{"formula": "gaseous SnCl3(dmae)", "case": "name: trichloro(2-dimethylaminoethoxo)tin", "xc": "binary-encounter-Bethe (BEB) theory on Hartree-Fock orbitals with an ωB97M-V threshold", "remark": "this method missed its lab check", "peak total electron-impact ionization cross section [Å²]": 25.1}
{"formula": "gaseous PHBr2", "case": "name: dibromophosphine", "xc": "binary-encounter-Bethe (BEB) theory on G0W0 levels//ωB97X-D3(BJ)", "remark": "this method missed its lab check", "peak total electron-impact ionization cross section [Å²]": 12.7}
{"formula": "gaseous BFBr", "case": "name: bromofluoroboron", "xc": "binary-encounter-Bethe (BEB) theory on Hartree-Fock orbitals with an ωB97M-V threshold", "remark": "this method missed its lab check", "peak total electron-impact ionization cross section [Å²]": 6.36}
{"formula": "gaseous Sn(OH)4", "case": "name: tetrahydroxotin", "xc": "binary-encounter-Bethe (BEB) theory on G0W0 levels//ωB97X-D3(BJ)", "remark": "this method missed its lab check", "peak total electron-impact ionization cross section [Å²]": 11.2}
{"formula": "gaseous LaH(OEt)2", "case": "name: diethoxohydridolanthanum", "xc": "binary-encounter-Bethe (BEB) theory on G0W0 levels//ωB97X-D3(BJ)", "remark": "not checked against measurements", "peak total electron-impact ionization cross section [Å²]": 22.7, "electron energy at the peak of the ionization cross section [eV]": 73}
{"formula": "gaseous Al(tBu)3", "case": "name: tris(tert-butyl)aluminium", "xc": "binary-encounter-Bethe (BEB) theory on Hartree-Fock orbitals with an ωB97M-V threshold", "remark": "this method missed its lab check", "peak total electron-impact ionization cross section [Å²]": 35.6}
{"formula": "gaseous SnH3(NHMe)", "case": "name: trihydrido(methylamido)tin", "xc": "binary-encounter-Bethe (BEB) theory on G0W0 levels//ωB97X-D3(BJ)", "remark": "this method missed its lab check", "peak total electron-impact ionization cross section [Å²]": 11.1}
{"formula": "gaseous Rh(allyl)3", "case": "name: tris(allyl)rhodium", "xc": "binary-encounter-Bethe (BEB) theory on G0W0 levels//ωB97X-D3(BJ)", "remark": "not checked against measurements", "peak total electron-impact ionization cross section [Å²]": 33.0, "electron energy at the peak of the ionization cross section [eV]": 70}
{"formula": "gaseous CS2", "case": "name: carbon disulfide", "xc": "binary-encounter-Bethe (BEB) theory on G0W0 levels//ωB97X-D3(BJ)", "remark": "this method missed its lab check", "peak total electron-impact ionization cross section [Å²]": 9.01}
{"formula": "gaseous Ta(O)H2", "case": "name: dihydridooxotantalum", "xc": "binary-encounter-Bethe (BEB) theory on G0W0 levels//ωB97X-D3(BJ)", "remark": "not checked against measurements", "peak total electron-impact ionization cross section [Å²]": 7.66, "electron energy at the peak of the ionization cross section [eV]": 72}
{"formula": "gaseous tBuCOOH", "case": "name: pivalic acid", "xc": "binary-encounter-Bethe (BEB) theory on G0W0 levels//ωB97X-D3(BJ)", "remark": "this method missed its lab check", "peak total electron-impact ionization cross section [Å²]": 16.4}
{"formula": "gaseous GaMe(SiMe3)", "case": "name: methyl(trimethylsilyl)gallium", "xc": "binary-encounter-Bethe (BEB) theory on Hartree-Fock orbitals with an ωB97M-V threshold", "remark": "this method missed its lab check", "peak total electron-impact ionization cross section [Å²]": 18.8}
{"formula": "gaseous B(NMe3)", "case": "name: (trimethylamine)boron", "xc": "binary-encounter-Bethe (BEB) theory on G0W0 levels//ωB97X-D3(BJ)", "remark": "this method missed its lab check", "peak total electron-impact ionization cross section [Å²]": 14.5}
{"formula": "gaseous SiF4(NMe3)", "case": "name: tetrafluoro(trimethylamine)silicon", "xc": "binary-encounter-Bethe (BEB) theory on G0W0 levels//ωB97X-D3(BJ)", "remark": "this method missed its lab check", "peak total electron-impact ionization cross section [Å²]": 17.2}
{"formula": "gaseous BMe(NMe2)", "case": "name: (dimethylamido)(methyl)boron", "xc": "binary-encounter-Bethe (BEB) theory on G0W0 levels//ωB97X-D3(BJ)", "remark": "this method missed its lab check", "peak total electron-impact ionization cross section [Å²]": 13.8}
{"formula": "gaseous Hf(NMe2)2(OH)2", "case": "name: bis(dimethylamido)dihydroxohafnium", "xc": "binary-encounter-Bethe (BEB) theory on G0W0 levels//ωB97X-D3(BJ)", "remark": "not checked against measurements", "peak total electron-impact ionization cross section [Å²]": 26.7, "electron energy at the peak of the ionization cross section [eV]": 76}
{"formula": "gaseous InMe2(iPr)", "case": "name: isopropyldimethylindium", "xc": "binary-encounter-Bethe (BEB) theory on G0W0 levels//ωB97X-D3(BJ)", "remark": "this method missed its lab check", "peak total electron-impact ionization cross section [Å²]": 20.7}
{"formula": "gaseous Sc(SiH3)3", "case": "name: tris(silyl)scandium", "xc": "binary-encounter-Bethe (BEB) theory on G0W0 levels//ωB97X-D3(BJ)", "remark": "not checked against measurements", "peak total electron-impact ionization cross section [Å²]": 19.5, "electron energy at the peak of the ionization cross section [eV]": 56}
{"formula": "gaseous Ge(OH)(acac)", "case": "name: (acetylacetonato)(hydroxo)germanium", "xc": "binary-encounter-Bethe (BEB) theory on G0W0 levels//ωB97X-D3(BJ)", "remark": "this method missed its lab check", "peak total electron-impact ionization cross section [Å²]": 21.1}
{"formula": "gaseous ZnEt2(NMe3)", "case": "name: diethyl(trimethylamine)zinc", "xc": "binary-encounter-Bethe (BEB) theory on Hartree-Fock orbitals with an ωB97M-V threshold", "remark": "this method missed its lab check", "peak total electron-impact ionization cross section [Å²]": 24.8}
{"formula": "gaseous AlH2(SH)", "case": "name: dihydrido(sulfanyl)aluminium", "xc": "binary-encounter-Bethe (BEB) theory on Hartree-Fock orbitals with an ωB97M-V threshold", "remark": "this method missed its lab check", "peak total electron-impact ionization cross section [Å²]": 7.94}
{"formula": "gaseous GeMe2Cl", "case": "name: chlorodimethylgermanium", "xc": "binary-encounter-Bethe (BEB) theory on G0W0 levels//ωB97X-D3(BJ)", "remark": "this method missed its lab check", "peak total electron-impact ionization cross section [Å²]": 13.8}
{"formula": "gaseous GaCp", "case": "name: (cyclopentadienyl)gallium", "xc": "binary-encounter-Bethe (BEB) theory on G0W0 levels//ωB97X-D3(BJ)", "remark": "this method missed its lab check", "peak total electron-impact ionization cross section [Å²]": 15.5}
{"formula": "gaseous BMe2(NEt2)", "case": "name: (diethylamino)dimethylborane", "xc": "binary-encounter-Bethe (BEB) theory on Hartree-Fock orbitals with an ωB97M-V threshold", "remark": "this method missed its lab check", "peak total electron-impact ionization cross section [Å²]": 20.4}
{"formula": "gaseous InMe2(PH3)", "case": "name: dimethyl(phosphine)indium", "xc": "binary-encounter-Bethe (BEB) theory on Hartree-Fock orbitals with an ωB97M-V threshold", "remark": "this method missed its lab check", "peak total electron-impact ionization cross section [Å²]": 15.6}
{"formula": "gaseous AlCl3(SMe2)", "case": "name: trichloro(dimethyl sulfide)aluminium", "xc": "binary-encounter-Bethe (BEB) theory on G0W0 levels//ωB97X-D3(BJ)", "remark": "this method missed its lab check", "peak total electron-impact ionization cross section [Å²]": 22.6}
{"formula": "gaseous ClCN", "case": "name: cyanogen chloride", "xc": "binary-encounter-Bethe (BEB) theory on G0W0 levels//ωB97X-D3(BJ)", "remark": "this method missed its lab check", "peak total electron-impact ionization cross section [Å²]": 6.16}
{"formula": "gaseous SiBr2I2", "case": "name: dibromodiiodosilane", "xc": "binary-encounter-Bethe (BEB) theory on Hartree-Fock orbitals with an ωB97M-V threshold", "remark": "this method missed its lab check", "peak total electron-impact ionization cross section [Å²]": 20.1}
{"formula": "gaseous SiH(SH)", "case": "name: hydrido(sulfanyl)silicon", "xc": "binary-encounter-Bethe (BEB) theory on G0W0 levels//ωB97X-D3(BJ)", "remark": "this method missed its lab check", "peak total electron-impact ionization cross section [Å²]": 8.64}
{"formula": "gaseous InMe(Me-amd)", "case": "name: (N,N'-dimethylacetamidinato)(methyl)indium", "xc": "binary-encounter-Bethe (BEB) theory on Hartree-Fock orbitals with an ωB97M-V threshold", "remark": "this method missed its lab check", "peak total electron-impact ionization cross section [Å²]": 21.2}
{"formula": "gaseous NbMe2", "case": "name: dimethylniobium", "xc": "binary-encounter-Bethe (BEB) theory on G0W0 levels//ωB97X-D3(BJ)", "remark": "not checked against measurements", "peak total electron-impact ionization cross section [Å²]": 14.0, "electron energy at the peak of the ionization cross section [eV]": 63}
{"formula": "gaseous TeCl(NH2)", "case": "name: amidochlorotellurium", "xc": "binary-encounter-Bethe (BEB) theory on Hartree-Fock orbitals with an ωB97M-V threshold", "remark": "this method missed its lab check", "peak total electron-impact ionization cross section [Å²]": 10.6}